Computed values

r2SCAN+rVV10 gives (NO2)OsF6 in Cmmm a N quadrupolar coupling magnitude of 0.374 MHz and a frequency of the uppermost N NQR line of 0.331 MHz.

DFT (r2SCAN) gives lanthanum hafnium platinum germanide (La2HfPt4Ge3) in P-4m2 a Hf quadrupolar coupling magnitude of 1064 MHz and a frequency of the uppermost Hf NQR line of 228 MHz.

r2SCAN+rVV10 gives Na2HgOBr2 in Cmcm a Hg quadrupolar coupling magnitude of 585 MHz and a frequency of the uppermost Hg NQR line of 293 MHz.

r2SCAN+rVV10 gives BaAuSe2 in P4mm an Au quadrupolar coupling magnitude of 246 MHz and a frequency of the uppermost Au NQR line of 123 MHz.